Computed values

[r2SCAN] amorphous In-Ga oxide (In:Ga = 1:2), 11 O atoms (those within 4 Å of the defect) at an O vacancy holding one H (charge +1; as H on metal; the missing O was bonded to 3 Ga; nearest metals Ga at 1.7 Å, Ga at 1.9 Å, Ga at 2.2 Å, In at 3.2 Å and Ga at 3.7 Å) (remark: not checked against measurements; a learned potential made the glass; includes a lasting rearrangement of the glass; without the cell's charged background, about 0.2 eV higher per unit of positive charge): average initial-state O 1s core-level binding energy shift relative to the same atoms in the defect-free structure = 0.16 eV
[r2SCAN] amorphous indium-gallium oxide (3:1 In:Ga), 12 O atoms (those within 4 Å of the defect) at an O vacancy (charge +2; the missing O was bonded to 3 In and 1 Ga; nearest metals In at 2.1 Å, In at 2.2 Å, In at 2.6 Å, Ga at 2.6 Å and In at 3.6 Å) (remark: not checked against measurements; a learned potential made the glass; without the cell's charged background, about 0.2 eV higher per unit of positive charge): average initial-state O 1s core-level binding energy shift relative to the same atoms in the defect-free structure = 0.18 eV
[r2SCAN] amorphous In-Ga-Zn-O (In:Ga:Zn = 4:1:1), 16 O atoms (those within 4 Å of the defect) at an O vacancy holding one H (charge -1; as H on metal; the missing O was bonded to 4 In; nearest metals In at 1.9 Å, In at 1.9 Å, In at 2.2 Å, In at 2.7 Å and In at 3.9 Å) (remark: not checked against measurements; a learned potential made the glass; it may ionize in a larger cell; metals trap two of the electrons, and in HSE06 such forms are almost never as stable as charge +1; without the cell's charged background, about 0.2 eV higher per unit of positive charge): average initial-state O 1s core-level binding energy shift relative to the same atoms in the defect-free structure = -0.10 eV
[r2SCAN] amorphous In-Ga-Zn-O (In:Ga:Zn = 1:1:2), 12 O atoms (those within 4 Å of the defect) at interstitial H (charge -1; as H on metal; nearest metals Zn at 1.6 Å, Zn at 1.9 Å, Ga at 2.5 Å, Zn at 2.6 Å and Ga at 3.0 Å) (remark: not checked against measurements; a learned potential made the glass; usually not the lowest form at this charge; without the cell's charged background, about 0.2 eV higher per unit of positive charge): average initial-state O 1s core-level binding energy shift relative to the same atoms in the defect-free structure = -0.09 eV
[r2SCAN] amorphous In-Ga-Zn oxide (In:Ga:Zn = 3:2:1), 9 O atoms (those within 4 Å of the defect) at interstitial H (charge -1; as H on metal; nearest metals Ga at 1.6 Å, In at 2.3 Å, Zn at 2.7 Å, In at 2.8 Å and In at 3.3 Å) (remark: not checked against measurements; a learned potential made the glass; usually not the lowest form at this charge; without the cell's charged background, about 0.2 eV higher per unit of positive charge): average initial-state O 1s core-level binding energy shift relative to the same atoms in the defect-free structure = -0.10 eV
[r2SCAN] amorphous In-Ga-Zn-O (In:Ga:Zn = 5:1:3), 12 O atoms (those within 4 Å of the defect) at an O vacancy holding one H (charge +1; as H on metal; the missing O was bonded to 2 In and 2 Zn; nearest metals Zn at 1.8 Å, In at 2.2 Å, In at 2.2 Å, Zn at 2.9 Å and Zn at 3.5 Å) (remark: not checked against measurements; a learned potential made the glass; without the cell's charged background, about 0.2 eV higher per unit of positive charge): average initial-state O 1s core-level binding energy shift relative to the same atoms in the defect-free structure = 0.09 eV
[r2SCAN] In₂O₃ (amorphous), 12 O atoms (those within 4 Å of the defect) at an O vacancy holding one H (charge +1; as H on metal; the missing O was bonded to 4 In; nearest metals In at 2.2 Å, In at 2.3 Å, In at 2.3 Å, In at 2.6 Å and In at 3.9 Å) (remark: not checked against measurements; a learned potential made the glass; without the cell's charged background, about 0.2 eV higher per unit of positive charge): average initial-state O 1s core-level binding energy shift relative to the same atoms in the defect-free structure = 0.19 eV
[r2SCAN] amorphous In-Ga-Zn-O (In:Ga:Zn = 1:4:1), 12 O atoms (those within 4 Å of the defect) at an O vacancy (charge +2; the missing O was bonded to 3 In and 1 Ga; nearest metals In at 2.4 Å, In at 2.5 Å, In at 2.5 Å, Ga at 2.5 Å and Ga at 3.2 Å) (remark: not checked against measurements; a learned potential made the glass; includes a lasting rearrangement of the glass; without the cell's charged background, about 0.2 eV higher per unit of positive charge): average initial-state O 1s core-level binding energy shift relative to the same atoms in the defect-free structure = -0.12 eV
[r2SCAN] amorphous indium-gallium oxide (1:1 In:Ga), 12 non-hydroxyl O atoms (those within 4 Å of the defect) at interstitial H (charge -1; as a hydroxyl; nearest metals In at 2.5 Å, In at 2.5 Å, In at 2.6 Å, In at 2.8 Å and Ga at 3.0 Å) (remark: not checked against measurements; a learned potential made the glass; metals trap two of the electrons, and in HSE06 such forms are almost never as stable as charge +1; includes a lasting rearrangement of the glass; without the cell's charged background, about 0.2 eV higher per unit of positive charge): average initial-state O 1s core-level binding energy shift relative to the same atoms in the defect-free structure = 0.05 eV
[r2SCAN] amorphous In-Ga-Zn-O (In:Ga:Zn = 2:1:3), 13 non-hydroxyl O atoms (those within 4 Å of the defect) at interstitial H (charge -1; as a hydroxyl; nearest metals Zn at 2.2 Å, In at 2.4 Å, In at 2.6 Å, Zn at 2.7 Å and Zn at 2.8 Å) (remark: not checked against measurements; a learned potential made the glass; it may ionize in a larger cell; metals trap two of the electrons, and in HSE06 such forms are almost never as stable as charge +1; without the cell's charged background, about 0.2 eV higher per unit of positive charge): average initial-state O 1s core-level binding energy shift relative to the same atoms in the defect-free structure = -0.10 eV